DFT results

Crystal  Space group  System  Theory  Remark  Result
Cs2BiF6  Fm-3m, No. 225  (1 1 1) face, d_slab = 21.5 Å  HSE06 hybrid DFT  doubtful: it includes the strain energy of another functional's geometry  surface energy 0.04 J/m²
Ba4AsBr5  Immm, No. 71  (1 0 0) face, d_slab = 9.7 Å  vdW-DF3-opt1  -  electron affinity 2.36 eV
Ba3Ta4O12  Im-3m, No. 229  substitutional Bi impurity at the Ta site, site fraction 1/8  r2SCAN meta-GGA  -  density of states within about 0.4 eV of the Fermi level 0.094 states/eV per atom
L10 FeNi  -  (1 1 0) face, d_slab = 8.7 Å  DFT (PBEsol)  -  work function 4.71 eV
MoVS3Te  P-6m2, No. 187  substitutional Re impurity at the Mo site (next to 6 S), site fraction 1/6  r2SCAN meta-GGA  doubtful: it includes the strain energy of another functional's geometry  substitution energy 1.58 eV
MnFeB2  Amm2, No. 38  -  PET-OMat-S (machine-learned potential)  -  formation energy -0.44 eV per atom
Fe2Pd5Pt  I4/mmm, No. 139  -  DFT-LDA  -  net magnetic moment 1.05 μB per atom
TiSiO4  P-421m, No. 113  -  TM  -  mean electron effective mass 1.95 electron masses